DFT results

At the r²SCAN+rVV10 level, K4BiPu3Se8 (space group R-3m) shows a net moment of 0.94 μB/atom.
At the DFT (r2SCAN) level, InMnPd6 (space group I4mm) shows a net moment of 0.00 μB/atom.